## the gas-phase protolysis TiF4 + HCl → TiClF3 + HF
transition-state theory with Eckart tunneling on ωB97M-V//ωB97X-D3(BJ) results
remark: this method missed its lab check on rates
log10 of the rate constant in cm³ molecule⁻¹ s⁻¹ (100 °C, high-pressure limit): -20.2
log10 of the rate constant in cm³ molecule⁻¹ s⁻¹ (200 °C, high-pressure limit): -18.6
log10 of the rate constant in cm³ molecule⁻¹ s⁻¹ (300 °C, high-pressure limit): -17.5
log10 of the rate constant in cm³ molecule⁻¹ s⁻¹ (400 °C, high-pressure limit): -16.7

## overlayer of CH2CHCH2 on Si-terminated CoSi2(111), 1.12 nm² cell
rev-vdW-DF2 results
remark: not checked against measurements
mean formation energy per adsorbate (0.9 per nm², against CH4(g) and H2(g)): 2.45 eV
mean formation energy per adsorbate (1.8 per nm², against CH4(g) and H2(g)): 2.48 eV
mean formation energy per adsorbate (2.7 per nm², against CH4(g) and H2(g)): 2.56 eV
mean formation energy per adsorbate (3.6 per nm², against CH4(g) and H2(g)): 2.63 eV

## bare Ru(0001), C atom (bonded to H and 2 O) of intact adsorbed HCOOH, coverage 0.99 per nm²
PBEsol ΔSCF on r2SCAN+rVV10 geometries results
remark: not checked against measurements; at best metastable, as a reacted form is lower
core-level C 1s binding-energy shift (relative to C bonded to H and 2 O in gaseous HCOOH, after adding the adsorbate-free surface's work function): -3.13 eV

## cleavage of the HOB(OH)B(O)OH–H bond in gas-phase B2(OH)4, parent molecule: tetrahydroxydiboron
CCSD(T)//ωB97X-D3(BJ) results
remark: not checked against measurements
bond dissociation energy at 0 K: 4.62 eV

## Ti-alloyed polar Pca2₁ Hf0.5Zr0.5O2 with Ti on 6.25% of cation sites, (001) film at -3% biaxial strain, one quasi-random Hf15Zr15Ti2O64 cell, lowest unconstrained path found for polarization reversal in 32 formula units
HSE06 on r2SCAN+rVV10 geometries results
theoretical band gap (at the transition state): 4.77 eV

## clean Si(001)-2×1, with one C atom in the nearest like top site that isn't bonded to the site, reaction BH3(g) → BH2* + H* (dissociative adsorption) at the two atoms of one dimer (bare Si and bare Si), 2.36 nm² cell
r2SCAN+rVV10 results
remark: this method missed its lab check on barriers
activation barrier (from the adsorbed state): 0.07 eV
transition-state energy (relative to the separated reactants): -2.15 eV
reverse barrier: 0.04 eV

## clean Si(111)-2×2 with adatoms, band of the umbrella of SnH3 bonded to Si (one mode per cell) at the reacting site after the step SnH4(g) → SnH3* + H* (at an adatom and the nearest rest atom (bare Si and bare Si)), 1.5 nm² cell
rev-vdW-DF2 results
remark: not checked against measurements; the product may have lower forms
infrared intensity (per cell, field normal to the surface): 95 km/mol

## zinc-blende GeSi (F-43m), Bi on Si's site
HSE06 + a hydrogenic model with r2SCAN's band mass results
remark: spin-orbit coupling matters here, and is left out; this method missed its lab check
transition level above valence band (+1/0): 1.07 eV
transition level below conduction band (+1/0): 0.02 eV

## Mo, substitutional Cu atom
GGA-PBEsol results
remark: this method missed its lab check
relaxation volume: -3.0 Å³
slope of the formation energy with tensile biaxial strain in the (110) plane: 58 meV/%
slope of the formation energy with tensile strain under uniaxial stress along [100]: 26 meV/%

## gaseous SiI(NMe2)2, name: bis(dimethylamido)iodosilicon
ωB97X-D3(BJ) results
lowest Hirshfeld spin population on one dimethylamido ligand: 0.09
highest Hirshfeld spin population on one dimethylamido ligand: 0.14

## Ti(OMe)4 adsorbed on bare Ir(111), coverage 0.98 per nm², intact
rev-vdW-DF2 results
remark: the same calculation in r2SCAN+rVV10 missed its lab check; counts from the monomer, though the vapour can be largely dimers
adsorption energy (negative if bound): -1.98 eV

## adsorbed CCHCC on W(110)
RPBE//rev-vdW-DF2 results
remark: the same calculation in rev-vdW-DF2 missed its lab check
formation energy (against CH4(g) and H2(g)): 4.52 eV

## zinc-blende InP (F-43m), B on In's site, charge 0, Td symmetry, local vibrational mode: the 2nd highest of 2, 3-fold degenerate, in a phonon gap
PBEsol at r2SCAN's lattice results
remark: its lab check passed, but had no case like this
harmonic wavenumber (64-site cell, one k-point): 220 cm-1

## hexagonal close-packed Zr
optB88-vdW results
change in relaxed volume from rev-vdW-DF2's: 0.8 %

## InAs (F-43m) with Si replacing 3.12% of the In atoms (5.6×10²⁰ cm⁻³), periodic array of neutral dopants, at the undoped r2SCAN+rVV10 lattice, no spin-orbit coupling
r2SCAN meta-GGA results
remark: not checked against measurements
Fermi level above the conduction band edge (undoped host with as many electrons in rigid bands): 1.313 eV
density of states at the Fermi level (undoped host with as many electrons in rigid bands): 3.1e+21 per eV per cm³

## MoN (Pnma, No. 62), vacancy-mediated Si diffusion, on Mo's site, paired with a vacancy of Mo, axes b < c < a
optB86b-vdW on r2SCAN geometries results
remark: not checked against measurements; the perfect host can distort, which makes this less sure; a structure wasn't relaxed in its final electronic state; may not be converged with the cell's size
solute-vacancy binding energy (positive if they attract): 1.21 eV